MgZn$_{3}$Se$_{4}$ (P-43m, no. 215), Ta substitutional on Mg (Ta$_{Mg}$), ordered alloy
functional: DD-RSH-CAM
r$_{min}$(Ta–Se), charge state q = 0: 2.52 Å
Ta displacement from the ideal lattice site, charge state 0: 0.38 Å

rhombohedral dibismuth triselenide, Ta substitutional on Bi (Ta$_{Bi}$)
functional: HSE06 hybrid DFT
r$_{min}$(Ta–Se), charge state q = +2: 2.53 Å
Ta displacement from the ideal lattice site, charge state +2: 0.14 Å